Simulation summary

Rh (001)/Ga<sub>2</sub>O<sub>3</sub> (010) (β-gallia structure) stack by r²SCAN+rVV10 -> spacing 1.52 Å
Pb(111) on TiO2(101) (rutile structure) by r²SCAN+rVV10 -> spacing 2.56 Å